Simulation summary

DFT-r2SCAN run on CeIn2Pd (space group Cmcm) finished: Ce 5d partial density of states at the Fermi level per eV per Ce atom = 0.95, Ce 4f partial density of states at the Fermi level per eV per Ce atom = 0.37, Pd 4d partial density of states at the Fermi level per eV per Pd atom = 0.16, In 5s partial density of states at the Fermi level per eV per In atom = 0.070, In 5p partial density of states at the Fermi level per eV per In atom = 0.46
DFT-r2SCAN run on CrGaZn2 (space group P4/mmm) finished: 3d orbital population per Cr atom (occupied states) = 5.3, centroid of the occupied Cr 3d PDOS (EF = 0) = -2.23 eV, 3d orbital population per Zn atom (occupied states) = 9.9, centroid of the occupied Zn 3d PDOS (EF = 0) = -7.90 eV, 4s orbital population per Ga atom (occupied states) = 1.4, centroid of the occupied Ga 4s PDOS (EF = 0) = -7.20 eV
DFT-r2SCAN run on Au3CaSi2 (space group C2/m) finished: unscreened Drude plasma energy = 4.31 eV, minimum Drude plasma frequency over polarization directions = 3.05 eV, lowest plasmon energy ħω_pl = 13.64 eV, quasi-static Q_LSPR (−ε1/ε2) at 633 nm = 0.36, solar absorptivity of the opaque material = 39 %, daylight transmittance of a 10 nm film = 32 %
DFT-r2SCAN run on Sc2CuAu3 (space group P4mm) finished: calculated Eg = 0.0 eV
DFT-r2SCAN run on GePd4Sn3 (space group Pm) finished: elastic stiffness C11 = 157 GPa, elastic stiffness C12 = 118 GPa, elastic stiffness C13 = 91.5 GPa, elastic stiffness C22 = 138 GPa, elastic stiffness C23 = 96.0 GPa, elastic stiffness C33 = 134 GPa
DFT-r2SCAN run on La2RuZnC (space group P4/mmm), 99Ru Mössbauer spectrum finished: ruthenium isomer shift referenced to metallic ruthenium = -0.01 mm/s, Ru quadrupole coupling constant = -2.14 mm/s, Ru-site Vzz = -27.6 ×10²¹ V/m², EFG asymmetry (Ru) = 0.00
DFT-r2SCAN run on Hf3Ir4Sc (space group Pmmm) finished: L* = 74, CIE a* = 5, CIELAB yellow-blue coordinate b* = 3, C* = 6
DFT-HSE06 run on CaCl8Fe2Na (space group P-1) finished: magnitude of the largest Fe magnetic moment within atomic spheres = 3.73 μ_B, magnitude of the largest Cl magnetic moment within atomic spheres = 0.13 μ_B
DFT-HSE06 run on Li2MgUS4 (space group P2/m) finished: calculated direct gap Eg^dir = 2.21 eV
DFT-r2SCAN run on Cr23C6-type B6Fe23 (space group Fm-3m) finished: bulk elastic modulus = 191 GPa
DFT-r2SCAN run on RuSnZr (space group P-62m), 119Sn Mössbauer resonance finished: chemical isomer shift of tin relative to SnO2 or CaSnO3 = 1.54 mm/s, Mössbauer quadrupole splitting of tin = -1.36 mm/s, Sn-site Vzz = 16.3 ×10²¹ V/m², EFG asymmetry (Sn) = 0.13
DFT-r2SCAN run on Mg7(HAsO4)4(AsO4)2 (space group P-1) finished: average net Bader charge per Mg atom = 1.78 e, average net Bader charge per H atom = 0.65 e, average net Bader charge per As atom = 2.87 e, average net Bader charge per O atom = -1.35 e
DFT-HSE06 run on NiP2Pd3 (space group Ibam) finished: calculated Eg = 0.0 eV
DFT-HSE06 run on Ca2N4NpY (space group P2/m) finished: calculated direct gap Eg^dir = 1.74 eV
DFT-r2SCAN run on Co4MgP2 (space group P42/mnm) finished: V/N = 12 Å³ per atom
r2SCAN+rVV10 run on Cs2Ag2ZrTe4 (space group C222) finished: 5s orbital population per Te atom (occupied states) = 1.8, DOS-weighted average of E − E_VBM over occupied Te 5s states = -10.63 eV, 5p orbital population per Te atom (occupied states) = 4.8, DOS-weighted average of E − E_VBM over occupied Te 5p states = -1.93 eV
DFT-r2SCAN run on LaIrPd (space group Imma) finished: ρλ figure of merit along the worst transport axis = 19.5 ×10⁻¹⁶ Ω m²
r2SCAN+rVV10 run on Mn(C4H4N2)2(SeCN)2 (space group C2/m) finished: average Bader volume of Mn = 10.2 Å³, average Bader volume of C = 10.2 Å³, average Bader volume of N = 15.4 Å³, average Bader volume of H = 6.3 Å³, average Bader volume of Se = 37.9 Å³
DFT-r2SCAN run on C2S2YZr3 (space group P3m1) finished: imaginary part of the interband dielectric function at 0.5 eV = 41, imaginary part of the interband dielectric function at 0.75 eV = 16, imaginary part of the interband dielectric function at 1 eV = 18, imaginary part of the interband dielectric function at 1.25 eV = 18, imaginary part of the interband dielectric function at 1.5 eV = 13, imaginary part of the interband dielectric function at 2 eV = 7.9
DFT-r2SCAN run on Heusler GeMnRu2 finished: formation enthalpy = -0.4 eV per atom
r2SCAN+U run on CoF2 (space group Fm-3m) finished: 3d orbital population per Co atom (occupied states) = 7.1, DOS-weighted average of E − E_VBM over occupied Co 3d states = -1.91 eV, 2p orbital population per F atom (occupied states) = 5.7, DOS-weighted average of E − E_VBM over occupied F 2p states = -3.66 eV
r2SCAN+rVV10 run on PtTe5 (space group P2/m) finished: ε1 at 633 nm = -15, imaginary part of the relative permittivity at 633 nm = 28
DFT-r2SCAN run on CFe2GeSc2Si (space group Cm) (remark: metallic, and in good metals electrons carry most of the heat) finished: ratio of bulk modulus to shear modulus = 1.71, longitudinal wave velocity = 6.56 km/s, sound velocity vT (shear mode) = 3.76 km/s, vm = 4.18 km/s, Debye temperature = 511 K, κL,min = 1.3 W m⁻¹ K⁻¹
r2SCAN+SOC run on PtP2O7 (space group P-1) finished: VB spin splitting = 0.00 meV, k-linear spin-splitting coefficient of the valence band = 0.00 eV Å, energy separation of the spin-split conduction bands = 0.00 meV, spin-splitting coefficient α for conduction electrons = 0.00 eV Å
DFT-r2SCAN run on Ag2AsPSr2 (space group P-6m2) finished: average Bader volume of Sr = 19.0 Å³, average Bader volume of Ag = 23.5 Å³, average Bader volume of As = 30.4 Å³, average Bader volume of P = 29.3 Å³
DFT-r2SCAN run on Co2Ga3Ni (space group P4/mmm) finished: V/N = 12 Å³ per atom
r2SCAN+rVV10 run on CaMgPSbSr (space group Cmc21) finished: G-modulus = 28.2 GPa, E-modulus = 69.7 GPa, Poisson coefficient = 0.24, volumetric mass density = 3.57 g/cc, B = 43.2 GPa, A^U = 0.45
DFT-r2SCAN run on FeNi12Si3 (space group P4/mmm) finished: first-neighbor distance r(Ni–Ni) = 2.44 angstrom, nearest-neighbour bond length d(Ni–Si) = 2.45 angstrom, nearest-neighbour bond length d(Fe–Ni) = 2.46 angstrom
DFT-r2SCAN run on Fe7Ge6Sc4 (space group Im-3m) finished: optical reflectivity R at 450 nm = 44 %, optical reflectivity R at 550 nm = 50 %, optical reflectivity R at 633 nm = 53 %, optical reflectivity R at 650 nm = 54 %
DFT-HSE06 run on Pa2S6Sn (space group C2/c) finished: calculated direct gap Eg^dir = 2.23 eV, calculated band gap in the presence of spin-orbit coupling = 2.05 eV, calculated smallest direct gap including spin–orbit coupling (SOC) = 2.13 eV
r2SCAN+rVV10 run on Ac3As2Se (space group Immm) finished: formation enthalpy = -2.0 eV per atom
DFT-HSE06 run on B6H3LuO12 (space group R3c) finished: calculated Eg = 7.9 eV